{"formula": "Na₂PbUO₆", "sg": "No. 146", "xc": "r2SCAN", "average Bader volume per Na atom [Å^3]": 8.6, "average Bader volume per Pb atom [Å^3]": 13.9, "average Bader volume per U atom [Å^3]": 14.2, "average Bader volume per O atom [Å^3]": 15.4}
{"formula": "Ag₆Zn₅Ga", "sg": "No. 65", "xc": "r2SCAN", "average Bader volume per Ag atom [Å^3]": 17.8, "average Bader volume per Zn atom [Å^3]": 13.2, "average Bader volume per Ga atom [Å^3]": 14.9}